Computed values

Crystal, Space group, System, Theory, Result
BaRh2P2, #139, "neutral Ba vacancy defect, 25-atom cell", vdW-DF3-opt1, average DOS within approximately ±0.4 eV of the Fermi level 0.623 states/eV per atom
Sc3InO, R-3m, "S substituting for O, 1 in 7", r2SCAN, substitution energy E_sub 3.01 eV
YbPt3, #221, "Pt-site Co, 1 in 24", PBEsol, unit cell dimension a 4.032 angstrom; mean distance between the dopant and its 12 nearest neighbours 2.819 angstrom; volume change per atom -0.520 %
Nb2WSe2Te4, #156, "neutral W on the Te site (site 4 of 4), 36-atom cell", r²SCAN+rVV10, average DOS within approximately ±0.4 eV of the Fermi level 0.462 states/eV per atom
Al6PAs5, #115, "neutral Al vacancy defect (site 3 of 3), 48-atom cell", HSE06, calculated highest occupied to lowest unoccupied eigenvalue gap 0.000 eV
BiGaO3, #26, "(010) surface, 17.6 Å film", HSE06, γ_surf 0.99 J m⁻²
Al2PAs, I-42d, -, r2SCAN, formation energy from the elements -0.69 eV/atom
La2Y3, #166, "(10-11) surface, 9.3 Å film", r2SCAN, average DOS within approximately ±0.2 eV of the Fermi level 1.664 states/eV per atom
Ru4Co4Si3Ge, #6, -, PBEsol+DMFT, calculated bandgap energy 0.00 eV
BeZn3S2Se2, #160, -, PBEsol, θ_D^el 345.1 K
LaY2ScO6, #8, "(010) surface, 3.7 Å film", r²SCAN+D3(BJ), calculated min. direct gap 3.692 eV
Mg2ZrO4, #12, "(010) surface, 8.3 Å film", r2SCAN, calculated min. direct gap 2.260 eV